First-principles data

Formula & Space group & Functional & E$_{form}$ [eV per atom] \\
\hline
BaSrZr$_{2}$O$_{6}$ & I$\bar{4}$2m, #121 & r2SCAN+D3(BJ)-ATM & -3.6 \\